| compound | system | method | selectivity |
|---|---|---|---|
| GME-SiO2 (250 K, 1 bar) | N2 containing 10% CF4 | PBE-D4 | 10.1 |